Calculated properties

1. bare (110) face of RuAl, surface Al atom (bonded to 6 Ru and Al, and to O of the adsorbate; 0.1 Å above the adsorbate-free surface's top heavy atom; one of 2 alike) beside intact adsorbed Si(OEt)4, coverage 1.00 per nm²: PBEsol ΔSCF on r²SCAN+rVV10 geometries (remark: its lab check passed, but had no case like this; at best metastable, as a reacted form is lower) Al 2p3/2 chemical shift referenced to the substrate's own Al 2p3/2 line 0.56 eV
2. bare (110) face of NiAl, surface Al atom (bonded to 6 Ni and 4 Al, and to Cl of the adsorbate; 0.1 Å below the adsorbate-free surface's top heavy atom; one of 3 alike) beside reacted WCl6 (split into Cl4W (on Al and Ni) and 2 × Cl (on Al and Ni)), coverage 1.08 per nm²: PBEsol ΔSCF on r²SCAN+rVV10 geometries (remark: its lab check passed, but had no case like this; other products may be lower) Al 2p3/2 chemical shift referenced to the substrate's own Al 2p3/2 line 0.44 eV
3. clean Cu(111), Al atom (bonded to 3 Cl, and to 3 Cu of the surface) of intact adsorbed AlCl3, coverage 1.14 per nm²: RPBE ΔSCF on r²SCAN+rVV10 geometries (remark: not checked against measurements) ΔBE(Al 2p3/2) vs. Al bonded to 3 Cl in gas-phase AlCl₃, after adding the work function Φ of the adsorbate-free surface -3.93 eV
4. AlN(0001), with three F for every four top Al atoms, Al atom (in C2H6Al; bonded to 2 C, and to 2 F of the surface) of reacted AlMe2Cl (split into C2H6Al (on Al and F) and Cl (on Al)), coverage 1.00 per nm²: r²SCAN ΔSCF on r²SCAN+rVV10 geometries (remark: its lab check passed, but had no case like this; the slab has an unscreened polarization field; the slab's own field lowers the top's lines by roughly 0.55 eV against the substrate's; other products may be lower) Al 2p3/2 chemical shift referenced to the substrate's own Al 2p3/2 line 1.45 eV, Al 2p3/2 core-level shift excluding final-state screening, relative to the same line of the substrate 0.58 eV
5. bare α-Al₂O₃ (0001) substrate, surface Al atom (bonded to 5 O; 1.5 Å below the adsorbate-free surface's top heavy atom) beside reacted SiHMe3 (split into C2H7Si (on Al and O) and CH3 (on Al)), coverage 0.73 per nm²: PBEsol ΔSCF on r²SCAN+rVV10 geometries (remark: its lab check passed, but had no case like this; other products may be lower) Al 2p3/2 chemical shift referenced to the substrate's own Al 2p3/2 line 0.28 eV
6. amorphous HfO₂ with 6.7 OH groups/nm², Al atom (bonded to O and 2 C, and to O of the surface) of intact adsorbed AlMe2(OiPr), coverage 0.84 per nm²: HSE06 ΔSCF on r²SCAN+rVV10 geometries (remark: not checked against measurements; one small patch, and a learned potential made the glass) Al 2p3/2 CLS (ref. Al bonded to O and 2 C in gas-phase DMAI) -2.05 eV
7. amorphous InGaZnO₄ with 6.9 OH groups/nm², Al atom (bonded to 3 Cl, and to O of the surface) of intact adsorbed AlCl3, coverage 0.86 per nm²: HSE06 ΔSCF on r²SCAN+rVV10 geometries (remark: not checked against measurements; one small patch, and a learned potential made the glass; the surface is metastable, as it has a lower form; a bond of the surface opens) aluminum 2p3/2 core-electron binding energy shift (ΔCEBE) from Al bonded to 3 Cl in gaseous AlCl₃ -3.17 eV
8. α-cristobalite SiO2(101) with 2.4 OSiMe3 and 2.4 OH per nm², Al atom (bonded to 3 C, and to O of the surface) of intact adsorbed AlEt3, coverage 0.61 per nm²: r²SCAN ΔSCF on r²SCAN+rVV10 geometries (remark: not checked against measurements; one of several forms of this termination) aluminum 2p3/2 binding energy minus that of aluminum bonded to 3 carbon atoms in gaseous AlEt3 -2.01 eV, initial-state part of the Al 2p3/2 shift (relative to Al bonded to 3 C in gaseous AlEt3) -1.07 eV, final-state (screening) part of the Al 2p3/2 shift (relative to Al bonded to 3 C in gaseous AlEt3) -0.94 eV
9. Mo(110), with half a layer of O in threefold hollows (2×1), Al atom (in C2H6Al; bonded to 2 C, and to 2 O of the surface) of reacted AlMe3 (split into C2H6Al (on O) and CH3 (on Mo)), coverage 0.89 per nm²: RPBE ΔSCF on r²SCAN+rVV10 geometries (remark: not checked against measurements; other products may be lower) core-level Al 2p3/2 binding-energy shift (relative to Al bonded to 3 C in gaseous AlMe3, after adding the adsorbate-free surface's work function) -1.17 eV
10. β-Si₃N₄(0001) (6.0 NH₂/nm², 6.0 NH/nm²), Al atom (in C4H10Al; bonded to 2 C, and to 3 N of the surface) of the adsorbed product of the step N-H* + AlEt3 → N-AlEt2* + C2H6, coverage 0.67 per nm²: PBEsol ΔSCF on r²SCAN+rVV10 geometries (remark: not checked against measurements; the product may have lower forms) aluminum 2p3/2 binding energy minus that of aluminum bonded to 3 carbon atoms in gaseous AlEt3 -2.50 eV
11. bare (010) surface of NiSi (space group Pnma, b < a and b < c), Al atom (in C2H6Al; bonded to H and 2 C, and to 2 Ni of the surface) of reacted AlMe3 (split into C2H6Al (on Ni and Si) and CH3 (on Si)), coverage 0.89 per nm²: RPBE ΔSCF on r²SCAN+rVV10 geometries (remark: not checked against measurements; the thin slab distorts; the surface is metastable, as it has a lower form; other products may be lower) core-level Al 2p3/2 binding-energy shift (relative to Al bonded to 3 C in gaseous AlMe3, after adding the adsorbate-free surface's work function) -2.36 eV
12. clean W(110), Al atom (in AlCl; bonded to Cl, and to 4 W of the surface) of reacted AlCl3 (split into AlCl (on W) and 2 × Cl (on W)), coverage 0.88 per nm²: PBEsol ΔSCF on r²SCAN+rVV10 geometries (remark: not checked against measurements; other products may be lower) ΔBE(Al 2p3/2) vs. Al bonded to 3 Cl in gas-phase AlCl₃, after adding the work function Φ of the adsorbate-free surface -4.93 eV
13. pristine C54 TiSi₂(001), Al atom (bonded to 3 Cl, and to 2 Si and 2 Ti of the surface) of intact adsorbed AlCl3, coverage 0.64 per nm²: RPBE ΔSCF on r²SCAN+rVV10 geometries (remark: not checked against measurements; the thin slab distorts; the surface is metastable, as it has a lower form; at best metastable, as a reacted form is lower; a bond of the surface opens) ΔBE(Al 2p3/2) vs. Al bonded to 3 Cl in gas-phase AlCl₃, after adding the work function Φ of the adsorbate-free surface -4.45 eV